Crystal  Space group  Functional  Result
La2Mg4NiIr  Amm2  DFT (r2SCAN)  mean Bader basin volume (La) 26.3 Å³; mean Bader basin volume (Mg) 12.1 Å³; mean Bader basin volume (Ni) 36.6 Å³; mean Bader basin volume (Ir) 43.5 Å³
TiMoNi₁₄ intermetallic  P4/mmm, No. 123  DFT (r2SCAN)  mean Bader basin volume (Ti) 8.7 Å³; mean Bader basin volume (Mo) 12.7 Å³; mean Bader basin volume (Ni) 11.1 Å³
Sr₂InSbTe₅  Cmc2₁, No. 36  r2SCAN+rVV10  mean Bader basin volume (Sr) 21.0 Å³; mean Bader basin volume (In) 22.8 Å³; mean Bader basin volume (Sb) 25.4 Å³; mean Bader basin volume (Te) 43.0 Å³
Y₄AgTe₂Se  P2/m, No. 10  r2SCAN+rVV10  mean Bader basin volume (Ag) 35.9 Å³; mean Bader basin volume (Y) 16.9 Å³; mean Bader basin volume (Te) 40.0 Å³; mean Bader basin volume (Se) 32.6 Å³
TaV₄W intermetallic  F-43m, No. 216  DFT (r2SCAN)  mean Bader basin volume (Ta) 16.6 Å³; mean Bader basin volume (V) 12.2 Å³; mean Bader basin volume (W) 21.5 Å³
francium gadolinium oxide (FrGdO₂)  P6₃/mmc, No. 194  DFT (r2SCAN)  mean Bader basin volume (Fr) 31.6 Å³; mean Bader basin volume (Gd) 15.4 Å³; mean Bader basin volume (O) 16.2 Å³
K3IrH6  Fm-3m  DFT (r2SCAN)  mean Bader basin volume (K) 21.0 Å³; mean Bader basin volume (Ir) 21.6 Å³; mean Bader basin volume (H) 10.0 Å³
C30H18CuN2O8Re2S10  P-1  r2SCAN+rVV10  mean Bader basin volume (S) 24.4 Å³
Pr₂NiGa₁₂ intermetallic  P4/nbm, No. 125  DFT (r2SCAN)  mean Bader basin volume (Pr) 21.4 Å³; mean Bader basin volume (Ni) 14.5 Å³; mean Bader basin volume (Ga) 18.5 Å³
La₅Al₃ intermetallic  I4/mcm, No. 140  DFT (r2SCAN)  mean Bader basin volume (La) 28.1 Å³; mean Bader basin volume (Al) 34.3 Å³
PtAuSn4  P4/mmm  DFT (r2SCAN)  mean Bader basin volume (Pt) 25.2 Å³; mean Bader basin volume (Au) 25.4 Å³; mean Bader basin volume (Sn) 23.4 Å³
copper zinc iridium oxide (Cu₂ZnIrO₆)  P1, No. 1  r2SCAN+U  mean Bader basin volume (Cu) 9.1 Å³; mean Bader basin volume (Zn) 9.8 Å³; mean Bader basin volume (Ir) 10.7 Å³; mean Bader basin volume (O) 11.4 Å³
rubidium cadmium tin bromide (RbCdSnBr₅)  C2/c, No. 15  r2SCAN+rVV10  mean Bader basin volume (Rb) 30.1 Å³; mean Bader basin volume (Cd) 21.6 Å³; mean Bader basin volume (Sn) 23.8 Å³; mean Bader basin volume (Br) 42.5 Å³
CsTl₂Br₂Cl  I4/mmm, No. 139  r2SCAN+rVV10  mean Bader basin volume (Cs) 38.2 Å³; mean Bader basin volume (Tl) 34.1 Å³; mean Bader basin volume (Br) 40.8 Å³; mean Bader basin volume (Cl) 36.3 Å³
Zn2MnAl3S8  R-3m  DFT (r2SCAN)  mean Bader basin volume (Zn) 13.3 Å³; mean Bader basin volume (Mn) 10.0 Å³; mean Bader basin volume (Al) 4.6 Å³; mean Bader basin volume (S) 25.3 Å³
ZnIn intermetallic  P2₁/m, No. 11  DFT (r2SCAN)  mean Bader basin volume (Zn) 17.7 Å³; mean Bader basin volume (In) 23.8 Å³